Computed values

Compound, Space group, System, Theory, Result
ordered Sb₂Se₁.₅S₁.₅, "Pmc2₁, orthorhombic", "(0 1 0) facet, S-terminated, with Sb, Se, Se and Sb beneath, from the bulk band edges", HSE06 hybrid DFT, electron affinity 4.7 eV
Na2MgCl4, Pbam, "(010) surface, ending in Cl over Na, from the bulk band edges", r2SCAN meta-GGA, electron affinity 1.4 eV
Cu₂CdSiTeSe₃, "Cm, monoclinic", "(1 1 -1) facet, terminated by half a layer of Cd, with Se beneath, from the bulk band edges", HSE06 hybrid DFT, electron affinity 4.2 eV
Sr₃P₄, "Fdd2, orthorhombic", "N dopant on a P site, site 16b at 0.09 0.17 0.99", r2SCAN+rVV10 with HSE06 band edges, unpaired electrons (charge +2) 0.00; unpaired electrons (charge +1) 1; unpaired electrons (charge 0) 0.00